| compound | system | functional | remark | stable defect charge from VBM to CBM of amorphous InGa3Zn2O8 [e] |
|---|---|---|---|---|
| substitutional Sc on an Al site near the amorphous Al2O3/amorphous InGa3Zn2O8 interface | interface 1, depth 0.1 Å into a-InGa3Zn2O8, 5 oxygen neighbors | HISS | one site in one model; shallow levels aren't counted | 0.00 |